* tetragonal Os6Y2Ba2LiSi6 [I4/mmm, No. 139]: r2SCAN enthalpy of formation -0.62 eV/atom